DFT (r2SCAN) predicts that YMg2Ag (Cmcm) has a mean Bader charge (Y) of 1.41 e, a mean Bader charge (Mg) of 0.96 e and a mean Bader charge (Ag) of -3.15 e.
DFT (r2SCAN) predicts that Nb4C3S (P63/mmc) has a mean Bader charge (Nb) of 1.70 e, a mean Bader charge (C) of -1.85 e and a mean Bader charge (S) of -1.25 e.
r2SCAN+rVV10 gives C12H9CdN3O4 (P-1) a mean Bader charge (Cd) of 1.38 e, a mean Bader charge (C) of 0.48 e, a mean Bader charge (O) of -1.26 e, a mean Bader charge (N) of -0.97 e and a mean Bader charge (H) of 0.10 e.
DFT (r2SCAN) gives CaMg2Pd4Sn (R-3m) a mean Bader charge (Ca) of 1.33 e, a mean Bader charge (Mg) of 1.56 e, a mean Bader charge (Pd) of -1.21 e and a mean Bader charge (Sn) of 0.38 e.
r2SCAN+U predicts that Ba3CrSb2O9 (P-3m1) has a mean Bader charge (Ba) of 1.59 e, a mean Bader charge (Cr) of 1.83 e, a mean Bader charge (Sb) of 2.79 e and a mean Bader charge (O) of -1.35 e.
r2SCAN+rVV10 predicts that C22H24N4O4Zn (P-1) has a mean Bader charge (N) of -1.07 e, a mean Bader charge (H) of 0.06 e, a mean Bader charge (Zn) of 1.40 e, a mean Bader charge (C) of 0.29 e and a mean Bader charge (O) of -1.24 e.
r2SCAN+rVV10 predicts that Ba4Ga2O (P21/m) has a mean Bader charge (Ba) of 1.09 e, a mean Bader charge (Ga) of -1.46 e and a mean Bader charge (O) of -1.46 e.
DFT (r2SCAN) gives TlPd3O4 (Fm-3m) a mean Bader charge (Tl) of 1.04 e, a mean Bader charge (Pd) of 0.90 e and a mean Bader charge (O) of -0.93 e.
r2SCAN+rVV10 gives RbYMgBr6 (P-31c) a mean Bader charge (Rb) of 0.87 e, a mean Bader charge (Y) of 2.10 e, a mean Bader charge (Mg) of 1.72 e and a mean Bader charge (Br) of -0.78 e.
DFT (r2SCAN) predicts that NbFe4Al3 (P4/mmm) has a mean Bader charge (Nb) of 0.80 e, a mean Bader charge (Fe) of -1.21 e and a mean Bader charge (Al) of 1.35 e.
r2SCAN+rVV10 predicts that SrIn2SnCl6 (R3) has a mean Bader charge (Sr) of 1.62 e, a mean Bader charge (In) of 0.78 e, a mean Bader charge (Sn) of 1.34 e and a mean Bader charge (Cl) of -0.75 e.
DFT (r2SCAN) gives CaZrO3 (calcium zirconate) (Pnma) a mean Bader charge (Ca) of 1.57 e, a mean Bader charge (Zr) of 2.61 e and a mean Bader charge (O) of -1.39 e.
DFT (r2SCAN) gives CsPbRhF6 (Imma) a mean Bader charge (Cs) of 0.94 e, a mean Bader charge (Pb) of 1.62 e, a mean Bader charge (Rh) of 1.67 e and a mean Bader charge (F) of -0.71 e.
r2SCAN+rVV10 predicts that Ba2BeNpS5 (Cmc21) has a mean Bader charge (Ba) of 1.48 e, a mean Bader charge (Be) of 1.66 e, a mean Bader charge (Np) of 2.03 e and a mean Bader charge (S) of -1.33 e.
r2SCAN+U gives Ag4PuF10 (I4/m) a mean Bader charge (Ag) of 1.08 e, a mean Bader charge (Pu) of 2.79 e and a mean Bader charge (F) of -0.71 e.
r2SCAN+rVV10 gives AlSCl (C2/m) a mean Bader charge (Al) of 2.38 e, a mean Bader charge (S) of -1.56 e and a mean Bader charge (Cl) of -0.82 e.